Simulation summary

With r2SCAN, we obtain for Al6PAs3Sb2 in Pm a formation energy per atom of -0.49 eV per atom.
With PBEsol, we obtain for monoclinic HfZr<sub>2</sub>MoC<sub>4</sub>(010) in C2/m, monoclinic (6.4 Å thick) a surface energy of 3.16 J/m².
With LDA, we obtain for monoclinic AgIBr<sub>2</sub> in C2/m, monoclinic (remark: doubtful: the gap is so narrow that the bands may be inverted) a hole eff. mass (directional harmonic avg.) of 1.220 mₑ.
Calculations on neutral Ca<sub>Bi</sub> in tetragonal Ca<sub>4</sub>PtBiO in I4mm, tetragonal (35-atom supercell, elemental reference states) with r2SCAN+D3(BJ) (remark: doubtful: it includes the strain energy of another functional's geometry) yield a defect formation enthalpy ΔH<sub>f</sub> of 4.69 eV.
With SevenNet-l3i5 (machine-learned potential), we obtain for rhombohedral Rh<sub>2</sub>Ni<sub>3</sub>(10-11) in R-3m, rhombohedral (6.7 Å thick) a surface energy of 2.27 J/m².
With HSE06, we obtain for Ru20CuRh11Pt8 in P3m1 a density of states N(E) averaged over approximately E<sub>F</sub> ± 0.4 eV of 0.892 states/eV per atom.
With PBEsol, we obtain for triclinic RbHg in P-1, triclinic a density of states N(E) averaged over approximately E<sub>F</sub> ± 0.4 eV of 0.546 states/eV per atom.
With r2SCAN+D3(BJ), we obtain for monoclinic ordered Al<sub>0.75</sub>In<sub>0.25</sub>Br<sub>3</sub> in C2, monoclinic a cell volume per atom of 28.1 Å³/atom.
With PBEsol, we obtain for hexagonal YCuP in P-6m2, hexagonal a density of states N(E) averaged over approximately E<sub>F</sub> ± 0.2 eV of 0.476 states/eV per atom, an average electron speed at the Fermi level of 4.555 10⁵ m/s, a Hill-averaged shear modulus G<sub>H</sub> of 82.89 GPa, a VRH Young's modulus of 202.4 GPa, an elastic constant C<sub>11</sub> of 260.1 GPa and an elastic constant C<sub>12</sub> of 88.53 GPa.
Calculations on B<sub>Ge</sub> in monoclinic In<sub>2</sub>Ge<sub>2</sub>O<sub>7</sub> (site fraction 1/6) with PBEsol yield a substitution energy of 0.76 eV.
With r2SCAN, we obtain for C substituting for O in Nb6O in C2/m (1 in 4) a density of states N(E) averaged over approximately E<sub>F</sub> ± 0.4 eV of 0.707 states/eV per atom.
Calculations on Ga<sub>Al</sub> (site 1 of 3) in tetragonal AgAl<sub>5</sub> in P4/mmm, tetragonal (site fraction 1/20) with LDA yield a density of states N(E) averaged over approximately E<sub>F</sub> ± 0.4 eV of 0.364 states/eV per atom.
With r2SCAN, we obtain for Mn substituting for Si in akimotoite (MgSiO3) in R-3 (1 in 8) a unit-cell parameter a of 4.757 Å, a c-axis length of 13.58 Å, an average distance from the dopant site to its 6 nearest neighbors of 1.886 Å and a relative change in volume per atom of 1.242 %.
With PET-OMAD-S (machine-learned potential), we obtain for cubic TiWMoAl in F-43m, cubic a cell volume per atom of 15.3 Å³/atom.
Calculations on rhombohedral La<sub>5</sub>As<sub>4</sub>Bi in R-3m, rhombohedral with PBEsol yield an elastic constant C<sub>33</sub> of 101.2 GPa, an elastic constant C<sub>44</sub> of 54.69 GPa, a Poisson's ratio ν<sub>H</sub> in the Hill approximation of 0.268, a longitudinal sound speed in the polycrystalline material of 4.161 km s⁻¹, a polycrystalline shear wave velocity of 2.341 km s⁻¹ and a Debye temperature from elastic constants of 250.4 K.
With HSE06, we obtain for As substituting for Se (site 2 of 3) in Cd3ZnSSe3 in P3m1 (1 in 12) a calculated occupied-unoccupied gap of 0.000 eV.
With PET-MAD-S 1.6 (machine-learned potential), we obtain for TiTaMoIr in F-43m a formation energy per atom of -0.61 eV per atom.
With PBEsol+DMFT, we obtain for trigonal Mo<sub>3</sub>MnAl<sub>2</sub>C<sub>2</sub>(11-20) in P3m1, trigonal (4.4 Å thick) a largest local d moment surviving at long times in the paramagnet of 2.779 Bohr magnetons and an instantaneous d-shell moment (maximum over sites) of 3.131 Bohr magnetons.
With HSE06, we obtain for Y5Ga3 in C2/m a density of states N(E) averaged over approximately E<sub>F</sub> ± 0.4 eV of 0.600 states/eV per atom.
With r2SCAN+rVV10, we obtain for rhombohedral CaTlSCl in R3m, rhombohedral a calculated minimum vertical band gap of 3.457 eV.
With HSE12s, we obtain for trigonal Ti<sub>5</sub>V<sub>7</sub>(10-10) in P-3m1, trigonal (4.3 Å thick) (remark: doubtful: it includes the strain energy of another functional's geometry) a surface energy of 2.15 J/m².
With HSE06, we obtain for Ir<sub>Pb</sub> in tetragonal perovskite PbTiO<sub>3</sub> (site fraction 1/8) a calculated occupied-unoccupied gap of 1.738 eV, a total magnetic moment per cell of 1 Bohr magnetons and a largest single-site spin moment (m<sub>max</sub>) of 0.809 Bohr magnetons.
With HSE06, we obtain for Pt substituting for Co (site 1 of 2) in Ca3Co2O6 in R-3c (1 in 8) a calculated occupied-unoccupied gap of 0.267 eV, a total magnetic moment per cell of 11 Bohr magnetons and a largest single-site spin moment (m<sub>max</sub>) of 3.008 Bohr magnetons.
Calculations on monoclinic HfTaNiSi<sub>2</sub>(010) in C2/m, monoclinic (3.8 Å thick) with HSE06 yield a calculated energy band gap of 0.00 eV.